DFT results

Formula, Space group, Functional, Remark, Result
RuRbCl₆, "Cccm, #66", r2SCAN+rVV10 shifted to the HSE06 gap, -, calculated onset above band gap 0.19 eV; onset of direct absorption at 10 per μm 2.17 eV; direct absorption at 589 nm 3.5 per μm; efficiency of an ideal solar cell 0.5 μm thick by direct absorption 20.6 %
CeLaRb₂S₄, "P2/m, #10", r2SCAN+rVV10, -, volume 30.0 Å³ per atom
Ba5RhI5, C2/m, r2SCAN+rVV10, -, calculated band gap with spin-orbit coupling 0.00 eV
FeNi6Zn2, P-62m, r²SCAN, -, "electrons per atom (filled shells, Fe 3d) 6.6; band centre from the Fermi level (filled shells, Fe 3d) -3.38 eV; electrons per atom (filled shells, Ni 3d) 8.9; band centre from the Fermi level (filled shells, Ni 3d) -1.90 eV; electrons per atom (filled shells, Zn 3d) 10; band centre from the Fermi level (filled shells, Zn 3d) -7.49 eV"
HoDyNa₂S₄, "P2/m, #10", r²SCAN, -, electron density of states mass 1.3 m_e; effective density of conduction states at 300 K 3.6e+19 per cm³; distance to the next conduction band 0.01 eV; hole mass 1.0 m_e; hole density of states mass 2.0 m_e; effective density of valence states at 300 K 7e+19 per cm³
Ru₂LaGe₂, "I4/mmm, #139", r²SCAN, -, bulk modulus 124 GPa
CuNa₂O₂, "Immm, #71", r2SCAN+U, -, Curie Weiss temperature -9.0 K
AlMnRu₂, "Fm-3m, #225", r²SCAN, -, interband ε2 (3 eV) 23; interband ε2 (5 eV) 7.4
GaRu₂Ge, "P4/mmm, #123", r²SCAN, "metallic, and in good metals electrons carry most of the heat", electronic thermal conductivity by Wiedemann Franz at 300 K (PBEsol) 59 W/(m K); bulk over shear modulus 2.61; longitudinal sound speed 5.73 km/s; transverse sound speed 2.88 km/s; mean sound speed 3.23 km/s; Debye temperature 404 K; minimum lattice thermal conductivity 1.1 W/(m K)
AgIr₂Mg₈, "C2/m, #12", r²SCAN, -, elastic constant (C11) 97.9 GPa; elastic constant (C12) 41.2 GPa; elastic constant (C13) 37.3 GPa; elastic constant (C22) 116 GPa; elastic constant (C23) 55.7 GPa; elastic constant (C33) 111 GPa
C14H16, P-1, r2SCAN+rVV10, -, shear modulus 6.4 GPa; Young's modulus 16.2 GPa; Poisson ratio 0.26; density 1.26 g/cm³; hydrostatic bulk modulus 11.0 GPa; universal anisotropy index 1.9
Ti5B2As, I4/mcm, r²SCAN, -, states at the Fermi level per eV per atom of its element (Ti 3d) 1.22; states at the Fermi level per eV per atom of its element (B 2p) 0.12; states at the Fermi level per eV per atom of its element (As 4s) 0.011; states at the Fermi level per eV per atom of its element (As 4p) 0.058